First-principles data

We ran r²SCAN on Cu2Te (No. 225) and found that its mean atomic volume is 19 A^3/atom. We ran r2SCAN+rVV10 on O6ReU (No. 123) and found that its mean atomic volume is 16 A^3/atom. We ran r²SCAN on GaMn2Pd (No. 139) and found that its mean atomic volume is 15 A^3/atom. When In3O4 (R3m) is calculated with r²SCAN, the mean atomic volume is 16 A^3/atom.